According to DFT (LDA), wurtzite-structure AlN with 8.33% of its cation sites occupied by Nd (cell and ions relaxed to zero stress, one Al44Nd4N48 SQS cell, single ferroelectric domain) (remark: not checked against measurements) has an elastic constant C11 of 338 GPa, an elastic constant C12 of 141 GPa, an elastic constant C13 of 117 GPa, an elastic constant C33 of 326 GPa and an elastic constant C44 of 97 GPa.

At the scalar-relativistic r²SCAN level, the Al–Al pair (neutral atoms, isolated) (lowest-energy electronic solution found, interaction potential in units of the bare nucleus–nucleus Coulomb energy) (remark: not checked against measurements) shows a screening function (0.35 Å apart) of 0.161, a screening function (0.4 Å apart) of 0.134, a screening function (0.45 Å apart) of 0.115, a screening function (0.5 Å apart) of 0.102, a screening function (0.6 Å apart) of 0.0718 and a screening function (0.7 Å apart) of 0.0492.

At the RPBE level, beta-LiPb (space group Pm-3m) (remark: not checked against measurements; the phonons aren't converged; the lattice has imaginary phonons at 295 K in one or more functionals) shows an electron-phonon coupling constant λ of 0.867, a transport electron-phonon coupling constant λ_tr of 1.03 and a logarithmic average phonon energy ω_log of 5.63 meV.

According to scalar-relativistic r²SCAN, an isolated pair of neutral Y and Pt atoms (lowest electronic state found, spin-unrestricted) has a net number of unpaired spins (0.8 Å apart) of 3, a net number of unpaired spins (0.9 Å apart) of 1, a net number of unpaired spins (1 Å apart) of 1, a net number of unpaired spins (1.1 Å apart) of 1, a net number of unpaired spins (1.2 Å apart) of 1 and a net number of unpaired spins (1.3 Å apart) of 1.

At the HSE06+rVV10 on r²SCAN+rVV10 geometries level, a lone copper (Cu) atom on free-standing monolayer h-BN with a six-atom vacancy cluster forming one ring (relaxed adsorbed position, 66 atoms per periodic cell of the sheet) shows a highest filled level relative to the vacuum (on the atom's side) of -4.90 eV and a lowest empty level relative to the vacuum (on the atom's side) of -2.97 eV.

At the harmonic transition-state theory on optB88-vdW//rev-vdW-DF2 level, the reaction H2* → 2 H* on Ru(0001) precovered with 1.3 cymene per nm² (1.59 nm² cell, cymene: p-cymene) (remark: the same calculation in rev-vdW-DF2 missed its lab check on clean surfaces' barriers) shows a log10 of the backward rate constant in s⁻¹ (300 °C, per site at unit coverages) of 7.0 and a log10 of the reaction probability per collision from the gas (300 °C, if the layer doesn't block it) of 0.0.

At the optB88-vdW//r²SCAN+rVV10 level, the reaction O-[C3H9Si]* + Hf(OiPr)4 → O-Hf(OiPr)3* + [C3H9Si]OiPr (Hf(OiPr)4 = tetraisopropoxohafnium) at a full inhibitor layer of (dimethylamino)trimethylsilane (bound by SiMe3(NMe2) + H* → SiC3H9* + C2H7N; 2.8 per nm²), less one molecule per cell, on amorphous SiO2 with 4.1×10¹⁴ OH/cm² (1.45 nm² supercell) (remark: not checked against measurements; one patch of a glass that a learned potential made; the slab has a lower form; the top may be a constrained point on the way into the layer) shows a transition-state energy (relative to the separated reactants) of -0.60 eV.

At the r²SCAN+rVV10 level, the reaction Mo(CO)6 → Mo(CO)5* + CO on β-Si3N4(0001) covered with Cl (6.0 nm⁻²) and NH (6.0 nm⁻²) (1.50 nm² supercell) (remark: not checked against measurements) shows a reaction energy (from the separated reactants to the adsorbed products) of 0.86 eV, a reaction energy (from the separated reactants to the separated products) of 0.99 eV and a desorption energy of the gaseous product of 0.13 eV.

According to ωB97M-V//ωB97X-D3(BJ), the gas-phase dissociation MoO2Cl(NEtMe)⁺ → MoO2Cl + NEtMe⁺ (rearranged) (remark: not checked against measurements; the ion is at best metastable) has a dissociation energy at 0 K of -0.19 eV.

At the DD-RSH-CAM level, a cobalt atom occupying an aluminum lattice site (Co_Al) in 2H-aluminum nitride (remark: this method missed its lab check on levels) shows an emission width at 300 K (electron capture at charge 0) of 0.64 eV.

According to ωB97M-V//ωB97X-D3(BJ), the gas-phase dissociative ionization e⁻ + Et2S2 → CH3CH2SSCH2⁺ (rearranged) + CH3 + 2 e⁻ (parent molecule: diethyl disulfide) (remark: not checked against measurements) has a thermochemical threshold energy at 0 K of 10.22 eV.

At the HSE06 ΔSCF on r²SCAN geometries level, a hydroxyl's O at interstitial H (charge -1; with two electrons trapped on metals) in amorphous InGaZnO4 with a low mass density of 5.24 g cm⁻³ (remark: a learned potential made the glass; without the cell's charged background, about 0.2 eV higher per unit of positive charge; some sites may ionize in a larger cell; some sites aren't minima in HSE06; most sites include a lasting rearrangement of the glass; most sites are probably less stable than at charge +1) shows a core-level O 1s binding-energy shift (relative to its element's mean in the defect-free film, mean over the 6 sites where it's bonded to 1 In and 1 Ga) of 0.96 eV, a core-level O 1s binding-energy shift (relative to its element's mean in the defect-free film, mean over the 6 sites where it's bonded to 1 In and 1 Zn) of 0.66 eV and a core-level O 1s binding-energy shift (relative to its element's mean in the defect-free film, mean over the 3 sites where it's bonded to 1 In and 2 Zn) of 1.12 eV.

At the HSE06 on r²SCAN+rVV10 geometries level, Pca2₁ HfO2 with 9.38% Ce on the cation sites (cell relaxed to zero stress, single Hf29Ce3O64 SQS, lowest-energy polarization inversion path found with no imposed uniformity, 32 f.u.) (remark: not checked against measurements) shows a switching barrier of 68.1 meV per formula unit.

According to PBE0-D3(BJ)/SMD//B3LYP-D4, water attack facilitated by H3PO4(aq) on the SiN_x model cluster SiF3-NH2 with rupture of the Si–N bond (explicit solvation by 3 further H2O, 1 mol dm⁻³ etchant, associative mechanism as an alternative to the lowest route found) (remark: this method missed its lab check; ωB97M-V's Si-N barriers are far below those from measured etch rates) has a Gibbs energy barrier at 25 °C (largest rise from the reactants or any minimum reached first) of 62.2 kJ/mol.

According to rev-vdW-DF2, the surface reaction MoCl4(ads) + H(ads) → MoCl3(ads) + HCl(ads) on Mo(110) bearing 5.3 preadsorbed H per nm² (surface cell area 1.12 nm²) (remark: this method missed its lab check on clean surfaces' barriers; it may split as it lands; no saddle, and the path may rise further) has an energy of the proposed path's top above the separately adsorbed reactants of 2.54 eV.

According to r²SCAN+rVV10, the reaction HfCl4 → HfCl3* + Cl* at a full inhibitor layer of trichloro(propyl)silane (bound by Si(nPr)Cl3 → SiC3H7Cl2* + Cl*; 2.0 per nm²), less one molecule per cell, on clean copper (111) surface (1.48 nm² supercell) (remark: not checked against measurements) has a transition-state energy (relative to the separated reactants) of -1.19 eV, an activation barrier (from the adsorbed state) of 0.33 eV, a shift of the transition-state energy by the inhibitor (inhibited less uninhibited surface, each at its best site) of -0.08 eV and a reaction energy (from the separated reactants to the adsorbed products) of -1.44 eV.

According to DFT-PBEsol, Si on Rh's site at the 1/2⟨110⟩ edge dislocation in Rh (space group Fm-3m) (Burgers vector 1/2⟨110⟩, line along ⟨112⟩, glide plane (111), one defect per 9.3 Å of line) has a distance from Si to its nearest atom (at the core) of 2.44 Å, a Löwdin charge of Si (at the core) of -0.20 e, a distance of its best site from the core's centre of 4.1 Å and an excess Voronoi volume of its best site in the clean core of -2.3 %.

At the hybrid DFT (HSE06) level, an osmium atom occupying a hafnium lattice site (Os_Hf) in monoclinic hafnium oxide (μ_tot(q = +2) = 2 μB, μ_tot(q = +1) = 3 μB) (remark: a lower electronic state was found; such values missed their lab check) shows a relaxation energy (charge +2, from the geometry of charge +1) of 1.35 eV, a Huang Rhys factor (charge +2, from the geometry of charge +1) of 37, an effective phonon energy (charge +2, along the +2/+1 configuration coordinate) of 32 meV, a relaxation energy (charge +1, from the geometry of charge +2) of 1.71 eV, a Huang Rhys factor (charge +1, from the geometry of charge +2) of 68 and an effective phonon energy (charge +1, along the +2/+1 configuration coordinate) of 22 meV.

At the r²SCAN+rVV10 on rescaled rev-vdW-DF2 geometries level, the Nb_Si defect 3.0 Å beneath the Co/Si-terminated (100) surface of CoSi (remark: the same calculation in rev-vdW-DF2 missed its lab check on pure metals; the slab may have a lower magnetic state) shows a segregation energy (from the like site 4.4 Å deep, negative if this site is favored) of -0.11 eV.

At the DFT-PBEsol level, a rutile TiO2 supercell (8 formula units) containing 1 oxygen vacancy and 2 Sc substituting for Ti (0% biaxially strained (110) film, most stable arrangement identified, orthorhombic Imm2, axes as in ideal rutile, taking a ≤ b, single-domain state at constant strain and 0 K) (remark: the same calculation in r2SCAN+rVV10 missed its lab check; for one orientation of the dopants; undoped rutile TiO2 comes out much too soft) shows a permittivity between fields of ±1 MV/cm (normal to the film) of 19.2, a polarization induced by 1 MV/cm (normal to the film, in the stiffer sense) of 1.58 μC/cm² and an energy density stored at 1 MV/cm (normal to the film, in the stiffer sense) of 0.78 J/cm³.

According to ωB97M-V//ωB97X-D3(BJ), electron-impact ion-pair formation from gas-phase ZrFCl giving ZrCl⁺ and F⁻ (remark: not checked against measurements) has a thermochemical threshold energy at 0 K of 10.02 eV.

According to r²SCAN+rVV10, originally adsorbate-free Ge(100) with buckled dimer rows in p(2×2) order, with 0.8 O nm⁻² added by adsorption (1.28 nm² surface cell) (remark: a rebuilt layer, which a real surface needn't reach) has a mean Bader charge before the modification (surface Ge bonded to 1 O of the added atoms) of 0.07 e, a mean Bader charge after the modification (surface Ge bonded to 1 O of the added atoms) of 0.72 e, a mean length of the intact back bonds to Ge before the modification (surface Ge bonded to 1 O of the added atoms) of 2.485 Å and a mean length of the intact back bonds to Ge after the modification (surface Ge bonded to 1 O of the added atoms) of 2.513 Å.

At the CCSD(T)//ωB97X-D3(BJ) level, the gas-phase dissociative ionization e⁻ + Sn(OMe) → Sn + OCH3⁺ (rearranged) + 2 e⁻ (remark: not checked against measurements; an atom's spin-orbit lowering may be too small) shows a thermochemical threshold energy at 0 K of 10.32 eV.

According to ωB97M-V without VV10//ωB97X-D3(BJ), gaseous HfF4(py) (name: tetrafluoro(pyridine)hafnium) (remark: not checked against measurements) has a mean static electronic polarizability of 14.5 Å³.

At the rev-vdW-DF2 level, solid Ni(C12H28NP2Se)2 (C12H28NP2Se has SMILES CC(C)P(N=P([Se-])(C(C)C)C(C)C)C(C)C) (molecular crystal, space group P21/c, 2 formula units per primitive cell) (remark: this method missed its lab check on differences between like compounds; probably too high, as the crystal has no thermal expansion or disorder) shows a sublimation entropy at 298 K and 1 bar of 283 J/(mol K).

According to r²SCAN+rVV10 + harmonic transition-state theory on rescaled r²SCAN geometries and vibrations, fluorine hopping between interstitial positions in tantalum nitride (TaN) (space group P-62m) (via kick-out of N by F, along the fastest direction [001], p(F2) = 1 bar, assuming a dilute solution and no compound formation) (remark: not checked against measurements; a lower path may have been missed; beyond the dilute limit, so only a formal value) has a log10 of the permeability in atoms/(m s) (100 °C) of -27.4, a log10 of the permeability in atoms/(m s) (400 °C) of -7.2 and a log10 of the permeability in atoms/(m s) (800 °C) of 2.3.

At the PBE0-D3(BJ)//ωB97X-D3(BJ) level, the gas-phase electron-impact dissociative ionization AsO2I + e⁻ → I⁺ + AsO2 + 2e⁻ (remark: not checked against measurements) shows a thermochemical threshold energy at 0 K of 11.96 eV.

At the r²SCAN+rVV10 level, the nonpolar Pbcn phase of HfO2 with 6.25% of the cations replaced by Al, 3.12% by Ti and 1.56% of the O atoms removed for charge neutrality (fully relaxed Hf29Al2TiO63 supercell, one special quasi-random structure) shows an effective coordination number of O of 2.9 and a mean bond length of O of 2.058 Å.

At the r²SCAN+rVV10 level, freestanding 1T-ZrS2 monolayer with one S adatom (remark: the carrier is lower when delocalised; one charge is never the lowest in HSE06 (negative U); such values missed their lab check) shows a transition level above valence band (0/-1) of 2.09 eV, a transition level below conduction band (0/-1) of -0.56 eV, a transition level relative to the vacuum level (0/-1) of -4.71 eV, a transition level above valence band (-1/-2) of 1.14 eV, a transition level below conduction band (-1/-2) of 0.40 eV and a transition level relative to the vacuum level (-1/-2) of -5.66 eV.

At the r²SCAN-D4/SMD//B3LYP-D4 level, H3PO4-induced Si–N bond breaking in water at the Si(OH)-NH vertex of a Si4(NH)6 cage that represents silicon nitride and carries H at its remaining vertices (associative pathway, 3 additional explicit waters, etchant concentration 1 mol/L) (remark: this method missed its lab check; the change with temperature is unreliable; ωB97M-V's Si-N barriers are far below those from measured etch rates) shows a log10 of the Eyring rate per bond in s⁻¹ (80 °C, 1 mol/L of etchant) of 10.3 and a log10 of the Eyring rate per bond in s⁻¹ (160 °C, 1 mol/L of etchant) of 10.6.

At the LAK on r²SCAN geometries level, an O atom (bonded to 2 In and 2 Zn; 2.93 Å from the defect) at an O vacancy holding two H (charge 0; as two H on metals; the missing O was bonded to 1 In and 3 Zn; nearest metals Zn at 2.1 Å, Zn at 2.1 Å, Zn at 2.3 Å, In at 2.3 Å and Zn at 3.2 Å) in In-Zn-O in the amorphous phase (In:Zn at. ratio 1:3) (remark: such values missed their lab check; a learned potential made the glass) shows a quadrupole coupling C_Q of ¹⁷O of -0.99 MHz.

According to optB88-vdW//rev-vdW-DF2, c-[C(CHC)CCCHCH] adsorbed on RuAl(100) with Al termination (remark: the same calculation in rev-vdW-DF2 missed its lab check) has a formation energy (against CH4(g) and H2(g)) of 9.24 eV.